DFT results

Within DFT (PBEsol), an isolated sheet of LiBiBr$_{4}$ (in-plane ε$_{xx}$ = ε$_{yy}$ = +0.5%) is found to have a hole effective mass (harmonic mean over directions) of 1.067 m_e, a strain energy per atom of 0.152 meV per atom and an average in-plane stress (tensile positive) of 0.118 N/m.

beta-magnesium chloride in P$\bar{3}$m1, No. 164 (+0.5% (0001) biaxial strain) was studied in r2SCAN+D3(BJ), where its hole effective mass (harmonic mean over directions) equals 1.315 m_e, its strain energy per atom equals 0.315 meV per atom and its mean in-plane normal stress in the tension-positive convention equals 0.454 GPa.